At the level of a mean-field microkinetic model on optB88-vdW//rev-vdW-DF2 (worse than guessing on published processes), thermal ALD of Ni₂Al₃ on Al-terminated Ni₂Al₃(101̄1) using Ni(CH₂CHCH₂)₂, AlCl₃ and H₂ in sequence (doses: 10 Pa for 2 s then 100 Pa for 10 s then 100 Pa for 10 s, with 5 s purges) (remark: this model missed its lab check; growth from the precursor alone may be false; the precursor already loosens a ligand as it lands; the model has no sink for the precursor's carbon, so any that stays limits growth; saturation is unsure, as dense layers rebuild the surface; no growth of Ni2Al3, with solid C favoured; that may be false, as this functional puts deposition too far uphill; not yet steady) shows a net Al atom uptake per ALD cycle at 200 °C of 0.00 atoms/nm² and a net Ni atom uptake per ALD cycle at 200 °C of 0.00 atoms/nm². According to a mean-field microkinetic model on optB88-vdW//rev-vdW-DF2 (worse than guessing on published processes), thermal ALD of NiAl on Al-terminated NiAl(100) using Ni(allyl)Cp followed by Al(C₂H₅)₃ (doses: 10 Pa for 2 s then 100 Pa for 10 s, with 5 s purges) (remark: this model missed its lab check; growth from the precursor alone may be false; the precursor already loosens a ligand as it lands; the model has no sink for the precursor's carbon, so any that stays limits growth; no growth of NiAl, with solid C favoured; that may be false, as this functional puts deposition too far uphill; the co-reactant alone keeps depositing its own metal) has a net Al atom uptake per ALD cycle at 100 °C of 0.00 atoms/nm² and a net Ni atom uptake per ALD cycle at 100 °C of 0.00 atoms/nm². According to a mean-field microkinetic model on rev-vdW-DF2 (worse than guessing on published processes), thermal ALD of RuAl on Al/Ru-terminated RuAl(110) from Ru(Me-amd)2(CO)2, then Al(CH3)3 (doses: 10 Pa for 2 s then 100 Pa for 10 s, with 5 s purges, Me-amd: N,N'-dimethylacetamidinate) (remark: this model missed its lab check; the precursor already loosens a ligand as it lands; the model has no sink for the precursor's carbon, so any that stays limits growth; no growth of RuAl, with solid C favoured; that may be false, as this functional puts deposition too far uphill; not yet steady) has a net Al atom uptake per ALD cycle at 200 °C of 0.021 atoms/nm² and a net Ru atom uptake per ALD cycle at 200 °C of 0.00 atoms/nm². At the level of a mean-field microkinetic model on RPBE//rev-vdW-DF2 (worse than guessing on published processes), thermal ALD of CuAl2 on Al/Cu-terminated θ-CuAl2(101) from [CuI]3, then AlI3, then H2 (doses: 10 Pa for 2 s then 100 Pa for 10 s then 100 Pa for 10 s, with 5 s purges) (remark: this model missed its lab check; growth may be false or begin too cold, as the functionals may put it too far downhill; growth from the precursor alone may be false; saturation is unsure, as dense layers rebuild the surface; no growth of CuAl2) shows a net Al atom uptake per ALD cycle at 100 °C of 0.00 atoms/nm², a net Cu atom uptake per ALD cycle at 100 °C of 0.00 atoms/nm², a net Al atom uptake per ALD cycle at 200 °C of 0.00 atoms/nm² and a net Cu atom uptake per ALD cycle at 200 °C of 0.050 atoms/nm². According to a mean-field microkinetic model on RPBE//rev-vdW-DF2 (worse than guessing on published processes), thermal ALD of ZrAl3 on Al-terminated D023-ZrAl3(110) from ZrI4, then Al(CH3)3, then H2 (doses: 10 Pa for 2 s then 100 Pa for 10 s then 100 Pa for 10 s, with 5 s purges) (remark: this model missed its lab check; saturation is unsure, as dense layers rebuild the surface; growth, off the film's composition, with solid C favoured; the co-reactant alone keeps depositing its own metal) has a net Al atom uptake per ALD cycle at 400 °C of 22 atoms/nm² and a net Zr atom uptake per ALD cycle at 400 °C of 0.15 atoms/nm².